K2CdSnBr6 (R3) | PET-OMAD-S (machine-learned potential) | frequency of the lowest Γ-point optical mode (negative values denote imaginary frequencies): 37.84 cm⁻¹